DFT results

RuFeTe4 in #10, +2% uniaxial strain along [010] by MACE-MPA-0 (machine-learned potential) → volume 22.7 Å³/atom
Mg2AlTaO6 in #123 by PBE0 → computed band gap 3.88 eV